{"compound": "CK₂N₂(201̄)", "space_group": "C2/m, #12", "method": "r2SCAN+rVV10", "surface energy [J/m²]": 0.38}
{"compound": "BaNb₅O₈", "space_group": "P4/m, #83", "method": "DFT (r2SCAN)", "spin polarization of the current (negative for minority spin) [%]": 0.00, "ω_p,min over all directions [eV]": 2.10, "ħω_p (largest principal component) [eV]": 2.71, "resistivity–mean free path product [10⁻¹⁶ Ω m²]": 42.4, "ρλ figure of merit along the optimum axis [10⁻¹⁶ Ω m²]": 36.6, "(ρλ)_max (worst axis) [10⁻¹⁶ Ω m²]": 46.1}
{"compound": "PdYZn", "space_group": "P6̄2m, #189", "method": "DFT (r2SCAN)", "r2SCAN logarithmically averaged phonon energy ħω_log [meV]": 10.5, "London magnetic penetration depth of the defect-free crystal from r2SCAN [nm]": 67, "r2SCAN superconducting coherence length in the clean limit [nm]": 117, "relative width of the superconducting gap distribution on the Fermi surface (r2SCAN functional) [%]": 28, "r2SCAN product λ⟨ω²⟩ of EPC constant and mean square phonon frequency [meV²]": 112}
{"compound": "FeSi₂", "space_group": "Cmce, #64", "method": "evGW0", "computed electronic band gap [eV]": 1.13, "measured": "band gap = 0.87 eV (β, orthorhombic, 298 K, direct)"}
{"compound": "B₂O₆Rb₃Y", "space_group": "P3̄m1, #164", "method": "the Bethe-Salpeter equation (on r2SCAN's bands)", "lowest singlet exciton binding energy from the Bethe–Salpeter equation [eV]": 0.747, "exciton singlet–triplet splitting [meV]": 33.1, "splitting between the lowest singlet and the first non-dark singlet [meV]": 543}
{"compound": "B₂K₂O₆Sn", "space_group": "R3̄m, #166", "method": "hybrid DFT (HSE06)", "computed direct band gap [eV]": 4.31}
{"compound": "Ba₃O₉Ru₂", "space_group": "R3̄m, #166", "system": "wavelength: 633, thickness: 10", "method": "DFT (r2SCAN)", "b*": -5, "chroma C*": 7, "solar-weighted absorptance of a planar surface [%]": 73, "light transmittance τ_v of a layer of thickness 10 nm under daylight illumination [%]": 58, "mean absorption cross section per unit volume of a small sphere in water at wavelengths from 400 to 700 nm [μm² per μm³]": 13.1, "mean absorption cross section per unit volume of a small sphere in water at wavelengths from 700 to 1350 nm [μm² per μm³]": 6.7}
{"compound": "RhTe₂Tl", "space_group": "R3̄m, #166", "method": "r2SCAN+rVV10", "K_0 [GPa]": 51}
{"compound": "CaGa₅O₈", "space_group": "F4̄3m, #216", "method": "DFT (r2SCAN)", "K_0 [GPa]": 168}
{"compound": "BiIn₂(213̄0)", "space_group": "P6₃/mmc, #194", "method": "r2SCAN+rVV10", "remark": "perhaps lowered by a distortion", "surface energy [J/m²]": 0.48}
{"compound": "CaGeMg₃N₄", "space_group": "Cm, #8", "method": "DFT (r2SCAN)", "K_0 [GPa]": 120}
{"compound": "Co₂FeSi", "space_group": "Fm3̄m, #225", "method": "DFT (r2SCAN)", "633 nm reflectivity contrast between light polarizations [points]": 0, "avg. imaginary dielectric constant from band-to-band transitions (800–2500 nm)": 0.8, "mean absorption cross section per unit volume of a small sphere in water at wavelengths from 700 to 1350 nm [μm² per μm³]": 9.0, "mean absorption cross section per unit volume of a small sphere in water at wavelengths from 400 to 700 nm [μm² per μm³]": 12.0}
{"compound": "Au₇Pt", "space_group": "Fm3̄m, #225", "method": "a learned potential, Reuss's bound at 300 K, on a structure that the potential relaxed and DFT didn't", "Reuss-averaged bulk modulus B_R at 300 K (ML potential) [GPa]": 181.3}
{"compound": "O₃Rb₂Zn₂", "space_group": "C2/m, #12", "method": "vdW-DF3-opt2", "volume [Å3/atom]": 16.4}
{"compound": "D019 GaTi₃(303̄1)", "method": "DFT-PBEsol", "WF [eV]": 4.13}
{"compound": "BeSe₂Zn", "space_group": "I4̄2d, #122", "method": "hybrid DFT (HSE06)", "volume [Å3/atom]": 19.9}
{"compound": "CoNiSi₄", "space_group": "R3̄m, #166", "method": "linear response in r2SCAN", "dimensionless e-ph coupling constant": 0.22}
{"compound": "α-LiFeO2-type InLiO₂(100)", "method": "r2SCAN+rVV10", "IP [eV]": 5.65}
{"compound": "Cu₂MgSe₃SiTe", "space_group": "Cm, #8", "method": "DFT (r2SCAN)", "remark": "without LO-TO splitting", "top zone-centre optical mode [cm⁻¹]": 395}
{"compound": "BaCuScTe₃", "space_group": "Cmcm, #63", "method": "r2SCAN, harmonic", "softest optical mode frequency at the Γ point (r2SCAN, negative for an unstable mode) [cm⁻¹]": 44, "highest Γ-point phonon frequency without LO-TO splitting (r2SCAN) [cm⁻¹]": 212, "lowest cell-doubling phonon frequency (r2SCAN, negative if imaginary) [cm⁻¹]": 21, "wavenumber of the largest imaginary mode at the r²SCAN level (written as negative, 0 if absent) [cm⁻¹]": 0, "highest lattice vibrational frequency from the r2SCAN meta-GGA [cm⁻¹]": 225, "⟨ω_ph⟩ (r2SCAN) [cm⁻¹]": 108}
{"compound": "Al2S3", "space_group": "I41/amd", "method": "DFT (r2SCAN)", "r2SCAN Boltzmann-transport lattice thermal conductivity κ_l along the best-conducting direction at 300 K [W m-1 K-1]": 6.16}
{"compound": "H₄V₃", "space_group": "Fd3̄m, #227", "method": "DFT (r2SCAN)", "modulus of rigidity (G) [GPa]": 57, "modulus of elasticity [GPa]": 151}
{"compound": "Al₂InKTe₄(110)", "space_group": "I422, #97", "method": "DFT (r2SCAN)", "IP [eV]": 4.29}
{"compound": "BiInS₂", "space_group": "Pmc2₁, #26", "method": "HSE06 with spin-orbit coupling", "minimum direct gap minus fundamental gap from HSE06 with spin-orbit coupling [eV]": 0.08, "HSE06 band gap reduction due to spin-orbit coupling [eV]": 0.47}